DFT (r2SCAN) run on Bi2SeTe2, atomically thin sheet (remark: doubtful) finished: ionisation energy = 6.07 eV
DFT-PBEsol run on Pt3SeS5, atomically thin sheet, +1.5% in-plane biaxial strain (remark: doubtful) finished: ionisation energy = 6.32 eV
DFT (r2SCAN) run on HfSSe, atomically thin sheet (remark: doubtful) finished: ionisation energy = 5.98 eV
RPBE run on molybdenum diselenide, atomically thin sheet, -1% in-plane biaxial strain finished: ionisation energy = 5.19 eV